Computed values

Calculations on the reaction Mo(CO)6 → Mo(CO)5* + CO on amorphous HfO2 with 6.7 F per nm² (1.19 nm² cell, gas at 10 Pa) with transition-state theory on HSE06-D3(BJ)//r2SCAN+rVV10 (remark: r2SCAN+rVV10 missed its lab check on sticking probabilities; includes a rearrangement of the surface; one patch of a glass that a learned potential made; the slab has a lower form) yield a log10(r_net / s⁻¹) per site at 150 °C, competing reactions neglected of -7.2, a log10(r_net / s⁻¹) per site at 250 °C, competing reactions neglected of -6.0, a log10(r_net / s⁻¹) per site at 350 °C, competing reactions neglected of -5.1 and a log10(r_net / s⁻¹) per site at 450 °C, competing reactions neglected of -4.5.